Crystal, Case, Functional, Remark, Result
clean W(110), "tetrakis(dimethylamido)hafnium adsorbed on a full inhibitor layer of butanethiol (bound by BuSH → C4H9S* + ½ H2; 6.1 per nm²), A = 1.48 nm² per cell", r²SCAN+rVV10, not checked against measurements, molecular adsorption energy (negative if bound) -0.49 eV
amorphous HfO2 with 6.7 OH/nm², "MoCl5 adsorbed on a full inhibitor layer of bis(dimethylamino)dimethylsilane (bound by SiMe2(NMe2)2 + H* → SiC4H12N* + C2H7N; 1.7 per nm²), less one molecule per cell,, surface cell area 1.19 nm², p = 10 Pa", transition-state theory on optB88-vdW//r²SCAN+rVV10, not checked against measurements; its electronic state is in doubt; one patch of a glass that a learned potential made; with estimated vibrations, "log10 of the equilibrium fractional coverage by the intact molecule, ignoring reactions (400 °C) -7.6"
GaN(0001) with θ(OH) = 0.75 and θ(H2O) = 0.25 per top-layer Ga atom, "reaction Mo(CO)6 → Mo(CO)5* + CO, A = 1.05 nm² per cell", rev-vdW-DF2//r²SCAN+rVV10, r2SCAN+rVV10 missed its lab check on barriers; the polar slab has an unscreened field; the slab has a lower form, activation barrier (from the adsorbed state) 1.44 eV; transition-state energy (relative to the separated reactants) 1.11 eV
clean Ru(0001), "reaction Ru(EtCp)2 → C14H17Ru* + H* (by C-H scission; Ru(EtCp)2 = bis(ethylcyclopentadienyl)ruthenium) at a full inhibitor layer of p-toluidine (bound by toluidine → C7H8N* + ½ H2; 1.9 per nm²), less one molecule per cell,, surface cell area 1.57 nm², p = 10 Pa", transition-state theory on r²SCAN+rVV10, not checked against measurements; a higher saddle may lie on the way; assumes that the H is carried off; with estimated vibrations, "log10 of the net rate per site in s⁻¹, ignoring competing reactions (150 °C) -0.1; log10 of the net rate per site in s⁻¹, ignoring competing reactions (250 °C) 2.4; log10 of the net rate per site in s⁻¹, ignoring competing reactions (350 °C) 3.8"
hydroxylated hexagonal La2O3(0001) slab with a surface OH concentration of 10.0 nm⁻², "reaction [C4H9S]* + HfCl4 → Cl* + [C4H9S]HfCl3 at a full inhibitor layer of butanethiol (bound by BuSH + OH* → C4H9S* + H2O; 5.8 per nm²), A = 1.20 nm² per cell", rev-vdW-DF2//r²SCAN+rVV10, "not checked against measurements; other bonds change too; the slab has a lower form; the surface has many forms, and lower ones may exist", reaction energy (from the separated reactants to the adsorbed products) 2.19 eV; reaction energy (from the separated reactants to the separated products) 0.02 eV
"amorphous Si3N4 with 4.3 NH2 and 4.3 NH per nm², carrying the product of N-H* + Ru(EtCp)(NC4H4) → N-Ru(EtCp)* + pyrrole", "H2 adsorbed, A = 1.16 nm² per cell", HSE06-D3(BJ)//r²SCAN+rVV10, not checked against measurements; one patch of a glass that a learned potential made; the precursor's own reaction is doubtful; the slab has a lower form, molecular adsorption energy (negative if bound) -0.13 eV
amorphous SiO2 with 4.1 OH per nm², "bis(ethylcyclopentadienyl)ruthenium adsorbed on a full inhibitor layer of benzoic acid (bound by PhCOOH + OH* → C7H5O2* + H2O; 3.4 per nm²), less one molecule per cell,, 1.45 nm² cell", HSE06-D3(BJ)//r²SCAN+rVV10, not checked against measurements; one patch of a glass that a learned potential made; the slab has a lower form, molecular adsorption energy (negative if bound) -1.26 eV
amorphous MoO3 with 4.1 OH/nm² (model of the native oxide on Mo), "MoO2Cl2 adsorbed on a full inhibitor layer of acetic acid (bound by AcOH + OH* → C2H3O2* + H2O; 4.1 per nm²), A = 1.46 nm² per cell", ωB97M-V//r²SCAN+rVV10, not checked against measurements; a structure isn't fully relaxed; one patch of a glass that a learned potential made; the reference layer relaxed to a lower form, molecular adsorption energy (negative if bound) -0.75 eV
clean Cu(111), "reaction [C6H5FN]* + HfCl4 → Cl* + [C6H5FN]HfCl3 at a full inhibitor layer of FC6H4NH2 (bound by FC6H4NH2 → C6H5NF* + ½ H2; 5.4 per nm²), A = 1.48 nm² per cell", rev-vdW-DF2//r²SCAN+rVV10, "not checked against measurements; a surface atom is drawn up, over an unknown barrier", reaction energy (from the separated reactants to the separated products) 1.78 eV
clean TiN(100) surface, "reaction Hf(OtBu)4 → C16H35HfO4* + H* (by C-H scission, with the H going to the surface's N; Hf(OtBu)4 = tetrakis(tert-butoxo)hafnium), A = 1.78 nm² per cell", RPBE//r²SCAN+rVV10, not checked against measurements; the product is barely a minimum, reaction energy (from the separated reactants to the adsorbed products) 3.24 eV
wurtzite CoO(0001) with 5.7 bridging OH per nm² (a model of cobalt's native oxide), "reaction Ru(tmm)(CO)3 → Ru(tmm)(CO)2* + CO (Ru(tmm)(CO)3 = tricarbonyl(trimethylenemethane)ruthenium) at a full inhibitor layer of (dimethylamino)trimethylsilane (bound by SiMe3(NMe2) + H* → SiC3H9* + C2H7N; 2.8 per nm²), less one molecule per cell,, 1.40 nm² cell", r²SCAN+rVV10, -, reacting Ru-O distance at the transition state 2.70 Å; reacting Ru-C distance at the transition state 2.87 Å
"ZnO(0001) (wurtzite, hydroxylated, bridging OH 5.6/nm²)", "reaction Mo(CO)6 → MoC6O6* (in which the surface's O-H bond parts), A = 1.08 nm² per cell", r²SCAN+rVV10, the polar slab has an unscreened field, Bader charge of the reacting O atom at the transition state -1.15 e; Bader charge of the reacting H atom at the transition state 0.60 e; Bader charge of the reacting C atom at the transition state 1.03 e
clean distorted cubic-phase TaN(100), "reaction Hf(NMe2)4 → Hf(NMe2)3* + NMe2* (Hf(NMe2)4 = tetrakis(dimethylamido)hafnium) at a full inhibitor layer of 3-hexyne (bound by hexyne → C6H9* + ½ H2; 3.2 per nm²), less one molecule per cell,, A = 1.54 nm² per cell", r²SCAN+rVV10, not checked against measurements; its electronic state is in doubt; the ideal slab's distortion is peculiar to this cell, reaction energy (from the separated reactants to the adsorbed products) -0.18 eV
amorphous Al2O3 with 7.2 OH per nm², "(cyclopentadienyl)indium adsorbed on a full inhibitor layer of (dimethylamino)trimethylsilane (bound by SiMe3(NMe2) + H* → SiC3H9* + C2H7N; 2.7 per nm²), 1.11 nm² cell", transition-state theory on optB88-vdW//r²SCAN+rVV10, not checked against measurements; one patch of a glass that a learned potential made; the slab has a lower form; with estimated vibrations, Arrhenius activation energy of molecular desorption (250 °C) 0.62 eV; log10 of the rate constant of molecular desorption in s⁻¹ (150 °C) 8.7; log10 of the rate constant of molecular desorption in s⁻¹ (250 °C) 10.2; log10 of the rate constant of molecular desorption in s⁻¹ (350 °C) 11.1